First-principles data

crystal  space group  system  observed  method  remark  result
NiPt<sub>9</sub>Ta<sub>2</sub>  P4/mmm, no. 123  Ta<sub>Pt</sub><sup>×</sup> defect (site 1 of 4), 24-atom cell, from the pure elements  -  DFT-PBEsol  -  formation energy E<sub>f</sub> -1.63 eV
(10-10) PbHgEu surface  P6<sub>3</sub>mc, no. 186  8.6 Å film  -  DFT-PBEsol  doubtful: the average over energy may be far from the value at the Fermi level itself, and can even change the other way  density of states N(E) averaged over approximately E<sub>F</sub> ± 0.2 eV 1.373 states/eV per atom; degree of spin polarisation around E<sub>F</sub> 72.12 %
BaRu2Ge2  Fddd  neutral Ru interstitial, 30-atom cell  -  vdW-DF3-opt2  -  density of states N(E) averaged over approximately E<sub>F</sub> ± 0.4 eV 0.487 states/eV per atom
(1 0 0) CdMg<sub>2</sub>Se<sub>2</sub>Te surface  Cmc2<sub>1</sub>, no. 36  19.6 Å film  -  DFT-r2SCAN  -  CBM depth below vacuum 3.44 eV
(1 1 0) GaCu<sub>4</sub>Y<sub>5</sub> surface  P4/mmm, no. 123  7.3 Å film  -  HSE12s  -  calculated electronic band gap 0.00 eV
(0 1 0) AgPt surface  Pmmn, no. 59  11.8 Å film  -  DFT (LDA)  doubtful: the cells may differ in a second way, such as a distortion that only some of them made, so their differences needn't come from the stated change  density of states N(E) averaged over approximately E<sub>F</sub> ± 0.2 eV 0.583 states/eV per atom
ordered Ta<sub>0.75</sub>Nb<sub>0.25</sub>W  Pmmm, no. 47  V<sub>Ta</sub><sup>×</sup> defect (site 1 of 2), 32-atom cell  -  DFT-PBEsol  -  density of states N(E) averaged over approximately E<sub>F</sub> ± 0.4 eV 0.777 states/eV per atom
CoC<sub>14</sub>N<sub>2</sub>H<sub>18</sub>O<sub>5</sub>  Pm, no. 6  -  -  DSH  -  calculated largest gap near E<sub>F</sub> 5.606 eV; calculated E<sub>LUMO</sub> − E<sub>HOMO</sub> 5.606 eV; largest atomic spin magnetic moment 2.765 Bohr magnetons
Sn3Ge3N8  Imm2  -  -  GLLB-SC  -  m<sub>h</sub>* (harmonic average over directions) 0.611 m₀
(1 0 0) W<sub>5</sub>NbTa<sub>2</sub> surface  I4/mmm, no. 139  11.3 Å film  -  DFT-PBEsol  -  vacuum work function 4.78 eV
SnPb<sub>3</sub>Se<sub>4</sub>  I4/mmm, no. 139  -  -  BEEF-vdW  doubtful: it includes the strain energy of another functional's geometry  ΔE<sub>f</sub> -0.55 eV/atom
NiCoAs  F-43m, no. 216  -  -  DFT-HSE06  -  density of states N(E) averaged over approximately E<sub>F</sub> ± 0.4 eV 0.421 states/eV per atom
L10 CuNi  -  Co<sub>Ni</sub> defect, 1 in 16  -  DFT-PBEsol  doubtful: two programs disagree under PBEsol  total magnetization of the cell 4.07 Bohr magnetons
ordered MoS<sub>0.6</sub>Se<sub>1.4</sub>  Cm, no. 8  Te<sub>S</sub> defect (site 2 of 3), 16.7% Te  -  HSE06+D3(BJ)  -  calculated largest gap near E<sub>F</sub> 1.394 eV; calculated E<sub>LUMO</sub> − E<sub>HOMO</sub> 1.394 eV
ilmenite NiTiO3  R-3  -  ordered moment 2.3 μB (for Ni, neutron diffraction)  DFT-HSE06  not the ground state  calculated largest gap near E<sub>F</sub> 3.757 eV; calculated E<sub>LUMO</sub> − E<sub>HOMO</sub> 3.757 eV; largest atomic spin magnetic moment 1.721 Bohr magnetons
ordered Hf<sub>0.25</sub>Zr<sub>0.75</sub>Se<sub>1.5</sub>Te<sub>0.5</sub>  P3m1, no. 156  Bi<sub>Se</sub> defect (site 2 of 6), 1 in 18  -  PET-MAD-S 1.6 (machine-learned potential)  doubtful: it includes the strain energy of another functional's geometry  substitution energy 2.97 eV